Calculated properties

compound & symmetry & method & remark & calculated E_gap [eV] & observed \\
\hline
Cu2ZnSnTe2S2 & C2 & r2SCAN+rVV10 & - & 0.2 & - \\
TiNiIr2 & P4/mmm & r2SCAN & - & 0.0 & - \\
G-phase Fe₁₆Ta₆Si₇ & - & r2SCAN & - & 0.0 & - \\
trigonal Sb₂S & P3̄m1, trigonal & r2SCAN+D4 & - & 0.0 & - \\
spinel Rh₂MgO₄ & - & HSE06 & - & 3.1 & - \\
monoclinic Ca₄SbBr₅ & C2/m, monoclinic & HSE06 & - & 2.0 & - \\
chalcopyrite ZnSiP2 & I-42d & HSE06 & - & 2.0 & band gap = 2.07 eV (chalcopyrite, pseudodirect) \\
trigonal ordered Mg₀.₂Zn₀.₈Te & P3m1, trigonal & HSE06 & - & 2.2 & - \\
orthorhombic ZnCd₂Te₂Se & Cmc2₁, orthorhombic & r2SCAN+rVV10 & - & 1.3 & - \\
monoclinic Be₂MgSe₃ & Cc, monoclinic & HSE06 & - & 3.5 & - \\
InGa2AlO6 & Pna21 & an optimally tuned hybrid with spin-orbit coupling & - & 5.2 & - \\
orthorhombic perovskite lanthanum orthochromite & - & HSE06 & - & 4.4 & optical gap = 3.4 eV (orthorhombic, optical measurement) \\
tetragonal ordered Hg₀.₇₅Zn₀.₂₅Se & I4̄2m, tetragonal & r2SCAN+rVV10 & - & 0.0 & - \\
triclinic GeSiTe₃ & P1̄, triclinic & HSE06 & - & 2.0 & - \\
tetragonal SnZnCuAgTe₄ & I4̄, tetragonal & HSE06 & - & 0.4 & - \\
HfSnO4 & Cmmm & an optimally tuned hybrid with spin-orbit coupling & - & 4.9 & - \\
KSbB2O6 & Cc & TASK & - & 4.5 & - \\
ramsdellite titanium(IV) oxide & - & r2SCAN+rVV10 & - & 3.0 & TiO2 (anatase, I41/amd): band gap = 3.2 eV (bulk value) \\
monoclinic Zn₂Ge₃O₈ & C2/m, monoclinic & r2SCAN & - & 2.9 & - \\
orthorhombic AlZnON & Pca2₁, orthorhombic & HSE06 & - & 3.6 & - \\
tetragonal ordered Ba₀.₅Ca₀.₅TiO₃ & I4mm, tetragonal & HSE06 & - & 3.5 & - \\
monoclinic ZrLi₁₁As₅ & Cm, monoclinic & HSE06 & - & 1.3 & - \\
orthorhombic Dy₄BaRaO₈ & Pmc2₁, orthorhombic & PBE0 & 4f levels left out & 5.5 & - \\
NaNbO2 & P63/mmc & HSE06 & - & 2.3 & - \\
rhombohedral In₄Ba₃O₉ & R32, rhombohedral & r2SCAN0 & - & 4.3 & - \\
cubic Sn₃SrSe₄ & Pm3̄m, cubic & r2SCAN & - & 0.0 & - \\
La2W2O9 & P-1 & DD-r2SCANH with spin-orbit coupling & - & 5.3 & - \\
monoclinic Ag₂SiSe₃ & P2₁/c, monoclinic & HSE06 & - & 1.7 & - \\
tetragonal Ta₇BaO₉ & P4/mmm, tetragonal & r2SCAN & - & 0.0 & - \\
cubic SnZr₃O₈ & P4̄3m, cubic & HSE06 & - & 5.8 & - \\
orthorhombic ZnMg₂SeS₂ & Cmc2₁, orthorhombic & DD-RSH-CAM with spin-orbit coupling & - & 4.7 & - \\
triclinic SnCsS₃ & P1̄, triclinic & rev-vdW-DF2 & - & 1.5 & band gap = 2.44 eV (triclinic) \\